Simulation summary

At the PBEsol on HSE06 geometries level, Mg on Ge's site in α-quartz GeO2 (P3121) (charge -1, spin 1/2, about C2 symmetry) shows a N↑ − N↓ summed over all Ge atoms of -0.01 electrons, a N↑ − N↓ summed over all Mg atoms of -0.01 electrons and a N↑ − N↓ summed over all O atoms of 1.01 electrons.
At the DD-PBE0 on HSE06 geometries level, Ge on the La site neighboring Y on the La site (Ge<sub>La</sub>–Y<sub>La</sub>) in hexagonal La<sub>2</sub>O<sub>3</sub> (P-3m1) (charge 0, spin 1/2, about Cs symmetry) (remark: this charge is never the stable one) shows a N↑ − N↓ summed over all Ge atoms of 0.43 electrons, a N↑ − N↓ summed over all La atoms of 0.05 electrons, a N↑ − N↓ summed over all O atoms of 0.51 electrons and a N↑ − N↓ summed over all Y atoms of 0.00 electrons.